First-principles data

Crystal	Case	Theory	Remark	Bond distance R(Ir–H) [angstrom]	Shortest Ir-Ir bond distance [angstrom]	Upper end of the Ir–Ir bond-length range [angstrom]
clean Ir(111)	surface Ir atom (bonded to H and 9 Ir; 0.1 Å above the adsorbate-free surface's top heavy atom) beside the adsorbed product of the step Pt(MeCp)Me3 → C9H15Pt* + H* (Pt(MeCp)Me3 dissociates at a C-H bond of the ring's methyl), coverage 0.98 × 10¹⁴ cm⁻²	r2SCAN+rVV10	the product may have lower forms	1.59	2.68	2.74